First-principles data

formula, system, method, remark, result
bare (110) face of molybdenum, "reaction MoCl5 → MoCl4* + Cl* at a full inhibitor layer of thiophene (bound by thiophene → C4H4S*; 2.6 per nm²), less one molecule per cell,, 1.54 nm² supercell, gas pressure 10 Pa", transition-state theory on r²SCAN+rVV10, not checked against measurements; an upper limit; with estimated vibrations, log10 of the reaction probability at 400 °C 0.0
"Si(111) with singly terminated top-layer atoms (5.2 per nm² carrying F instead of H, any others keeping H)", "recoil ejection of F from the surface, momentum imparted along the outward normal to the topmost atom, F, held to the surface by 1 F-Si bond, 1.15 nm² surface cell at 0 K", r2SCAN meta-GGA, -, "F–Si distance (bond to the surface, before recoil) 1.62 Å; net Bader charge of the kicked fluorine atom prior to recoil -0.85 e"
gaseous Cr(dmap)3, dmap: 1-dimethylamino-2-propoxo, PBE0-D3(BJ), -, EBS(MS = 1/2) − E(S = 3/2) 75.8 kJ mol⁻¹
hydroxylated m-ZrO2(-111) surface (4.5 bridging OH/nm²), "inhibitor layer of 3-hexyne (bound by hexyne + H* → C6H11*), inhibitor coverage 0.8 nm⁻² (molecules), 1.33 nm² cell", r²SCAN+rVV10, sensitive to the site; this layer may not form, mean interatomic distance of the C-Zr bonds to the surface 2.80 Å; mean interatomic distance of the C-O bonds to the surface 1.32 Å; mean Bader charge summed over the atoms of a molecule's largest adsorbed fragment 0.60 e; Δμ per cell vs. the uninhibited surface (positive for positive end outward) 0.11 e Å